First-principles data

We ran LAK on r2SCAN geometries on a Ga atom (bonded to 4 O; 2.71 Å from the defect) at interstitial H (charge +1; as a hydroxyl; nearest metals Ga at 2.5 Å, Ga at 2.6 Å, Ga at 2.7 Å, In at 2.8 Å and Zn at 2.8 Å) in a-InGaZnO4 cooled at a rate of 270 × 10¹² K/s (remark: such values missed their lab check; a learned potential made the glass) and found that its ⁷¹Ga quadrupole coupling C_Q (eQV_zz/h) is 19.6 MHz.

When the reaction Si-H + H2S → Si-SH + H2 of one molecule with one Si-H bond in hydrogenated amorphous silicon nitride (a-SiN:H, 20 at.% H, Si44N62H26 supercell) (at one 1.48 Å bond picked as typical, with the attacked Si bonded to 1 H and 3 N, and the leaving H to 1 Si) is calculated with PBE0-D3(BJ) on r2SCAN+rVV10 geometries (remark: the glass is a bond-switching model), the calculated zone-center band gap of the bare supercell before adding the molecule is 6.19 eV, the calculated HOMO–LUMO gap of the reactant-complex cell at Γ is 6.09 eV, the calculated zone-center band gap of the transition-state supercell is 5.84 eV and the calculated supercell band gap at Γ in the product state is 6.10 eV.

When a cell of 16 MgO formula units in the NaCl structure with 1 Be substituting for Mg ((111) film at 0% biaxial strain, space group R3m, pseudocubic axes a ≤ b ≤ c, single domain at 0 K and fixed strain) is calculated with r2SCAN+rVV10 with PBEsol's Born charges and ε∞ (remark: this method missed its lab check; r2SCAN+rVV10 misses the rise in permittivity seen in real (Be,Mg)O films), the mean static dielectric constant ε_0 is 9.80, the static relative permittivity along the film normal is 9.67, the static dielectric tensor component ε_aa is 9.80, the static κ along the b axis is 9.80 and the static dielectric tensor component ε_cc is 9.80.

We ran ωB97M-V/C-PCM//B3LYP-D4 on Hf–O bond cleavage in Hf(OH)3-OHf(OH)3 (a cluster model of HfO2) by HF2⁻ in aqueous solution (no further explicit waters, etchant at 1 mol/L, a path on which the metal first binds the new group) (remark: this method missed its lab check; in ωB97M-V/SMD it lies below a neighboring minimum, so is no barrier from that side; includes the metal's uptake of water; the metal may hold too few waters; with so few waters the separated reactants lie too high, so the etchant seems too reactive; forms with a further bridge, which can be much lower, were left out) and found that its first transition-state free energy with respect to infinitely separated reactants (hafnium–fluorine bond formation and hydrogen transfer, 25 °C) is -7.0 kJ/mol.

We ran transition-state theory on RPBE with PBEsol's prefactor on a single Cu adatom at a close-packed step of Ta(110) (remark: the same calculation in r2SCAN+rVV10 missed its lab check on barriers; the prefactor is assumed, and may be tenfold off) and found that its push-out rate per path for descending the step at 25 °C is 6e-06 s⁻¹, its push-out rate per path for descending the step at 100 °C is 0.018 s⁻¹, its push-out rate per path for descending the step at 250 °C is 170 s⁻¹ and its push-out rate per path for descending the step at 400 °C is 28000 s⁻¹.

We ran r2SCAN+rVV10 on Mo_3/θ-TaN(0001) with 1 ML NH occupying the next N sites (unreacted with the surface) (remark: this method missed its lab check; rests on an intact structure that is metastable against reacting with the surface; the slab's magnetism may be an artefact; an idealized termination) and found that its energy of the heaped or upright form less the flat-lying form is -2.05 eV.

When a single In adatom on Cu(111) is calculated with RPBE (remark: the same calculation in r2SCAN+rVV10 missed its lab check on barriers), the minimum activation energy for surface diffusion by hopping is 0.021 eV.

We ran PBEsol on Al occupying a Co site at the coincidence-site-lattice Σ5 (310)[001] symmetric tilt boundary in fluorite CoSi2 (one solute atom per 0.89 nm²) (remark: not checked against measurements) and found that its E_seg,min (from a substitutional site in bulk CoSi2, negative if bound) is -2.19 eV.

When the gas-phase electron–BH3(NH3) collision process yielding the BH2(NH3)⁺ fragment ion, a neutral H atom and 2 free electrons is calculated with PBE0-D3(BJ)//ωB97X-D3(BJ) (remark: not checked against measurements), the 0 K thermochemical limit for the reaction is 9.92 eV.

When the [In(C6H12NO4)(H2O)3]2+ cation in aqueous media (capped octahedral, singlet, ligand bound by 2 alcohol OH, 1 amine N and 1 carboxyl O, protonated at coordinated alcohol O ×2; ligand, in any protonation state: bicinate) is calculated with ωB97M-V/SMD//B3LYP-D4 with 12 explicit outer waters, the total IAO charge of the explicit outer hydration shell is 0.48 e.

When an In atom (neighbours O at 2.14, 2.15, 2.22 and 2.27 Å; H at 1.77 Å; nearest metal Ga at 2.98 Å; 1.77 Å from the defect) at an O vacancy holding one H (charge +1; as H on metal; the missing O was bonded to 2 In and 1 Zn; nearest metals In at 1.9 Å, Zn at 2.3 Å, In at 2.6 Å, Ga at 2.9 Å and Ga at 3.3 Å) in a-In–Ga–Zn–O with cation ratio In:Ga:Zn = 3:2:1 is calculated with LAK ΔSCF on r2SCAN geometries (remark: not checked against measurements; a learned potential made the glass; includes a lasting rearrangement of the glass; without the cell's charged background, about 0.2 eV higher per unit of positive charge), the In 3d core-level binding energy shift relative to the In average in the defect-free film is 0.82 eV.

When AlHCl2 adspecies on the Al termination of Al3Ti(110) is calculated with rev-vdW-DF2 (remark: this method missed its lab check on binding energies), the harmonic-oscillator adsorption free energy at 10 Pa, 200 °C is -0.65 eV, the harmonic-oscillator adsorption free energy at 10 Pa, 300 °C is -0.39 eV and the harmonic-oscillator adsorption free energy at 10 Pa, 400 °C is -0.13 eV.

We ran r2SCAN+rVV10 on a free-standing rutile (P42/mnm) SnO2(100) slab with 3 cation layers (bare) (remark: not checked against measurements) and found that its ⟨d_M–O⟩ for surface μ_2-O is 2.00 Å, its mean net Bader charge of surface O coordinated to 2 metal atoms is -1.16 e, its ⟨d_M–O⟩ for surface μ_3-O is 2.10 Å and its mean net Bader charge of surface O coordinated to 3 metal atoms is -1.27 e.

When an isolated neutral Ge–Re atom pair (lowest electronic state found) is calculated with scalar-relativistic r2SCAN, the splitting between the two lowest-energy electron configurations found (R = 0.35 Å) is 0.42 eV, the splitting between the two lowest-energy electron configurations found (R = 0.4 Å) is 0.09 eV, the splitting between the two lowest-energy electron configurations found (R = 0.45 Å) is 0.27 eV, the splitting between the two lowest-energy electron configurations found (R = 0.5 Å) is 0.98 eV, the splitting between the two lowest-energy electron configurations found (R = 1.2 Å) is 0.29 eV and the splitting between the two lowest-energy electron configurations found (R = 1.3 Å) is 0.04 eV.

We ran rev-vdW-DF2 on solid SiF4 (molecular crystal, space group I-43m, 1 formula unit per primitive cell, hypothetical packing copied from the Ge analogue) and found that its mass density is 2.158 g/cm^3, its lattice constant is 5.431 Å and its lowest optical phonon frequency at q = 0 is 104 cm^-1.

We ran optB88-vdW//rev-vdW-DF2 on H2O(ads) → OH(ads) + H(ads) on Ru(10-15) at an O precoverage of 13.3 nm⁻² (1.35 nm² cell) (remark: the same calculation in rev-vdW-DF2 missed its lab check on clean surfaces' barriers; the barrier may be too high, as the path starts above the reactants' lowest state; the layer rearranges into a higher form than its reference, and a lower one may exist; the search may have missed a lower arrangement of the layer) and found that its TS energy vs. gas-phase reactant is 1.30 eV and its transition-state energy relative to that on the clean surface, both referenced to the gas phase is 1.59 eV.